Computed values

## MgHgTe2 (R3m), (11-20) surface
the study of adsorption in HSE06+D4 (starting from r²SCAN+rVV10's structures) results
ΔE_ads(CO) at the HSE06-D4 level: -0.51 eV

## Ga5As3Te3 (Pmm2), (010) surface
the study of adsorption in HSE06+D4 (starting from r²SCAN's structures) results
ΔE_ads(CO) at the HSE06-D4 level: -0.50 eV

## Ag1 Ga2 Li1 Te4(110) surface (#82)
the study of adsorption in HSE06+D4 (starting from r²SCAN's structures) results
ΔE_ads(CO) at the HSE06-D4 level: -0.49 eV

## T2-MgAl2C2 (P-3m1), (0001) surface
the study of adsorption in HSE06+D4 (starting from r²SCAN's structures) results
ΔE_ads(CO) at the HSE06-D4 level: -1.13 eV

## Ag3 F7 In1(100) surface (#8)
the study of adsorption in HSE06+D4 (starting from r²SCAN+rVV10's structures) results
ΔE_ads(CO) at the HSE06-D4 level: -0.59 eV

## Pt3 Sc5(0001) surface (#193)
the study of adsorption in HSE06+D4 (starting from r²SCAN's structures) results
ΔE_ads(CO) at the HSE06-D4 level: -2.64 eV

## CuZn2InSe4 (I-42m), (102) surface
the study of adsorption in HSE06+D4 (starting from r²SCAN's structures) results
ΔE_ads(CO) at the HSE06-D4 level: -0.67 eV

## As2 Cu1 Ga3 Te2(001) surface (#115)
the study of adsorption in HSE06+D4 (starting from r²SCAN's structures) results
ΔE_ads(CO) at the HSE06-D4 level: -0.70 eV